DFT results

We ran r2SCAN on CuAgV2O6 (space group Immm) (remark: doubtful: the cell and its end members may not have kept one structure) and found that its energy of mixing from CuVO3 and AgVO3 in the Im-3 structure is -12.02 meV/atom.